DFT results

Q: What does r²SCAN+rVV10 give for P-6m2 WC (10-10) on a F-43m InAs (110) substrate (remark: this method failed a lab check: work of separation)?
A: The work of separation W_sep is 1.64 J m⁻².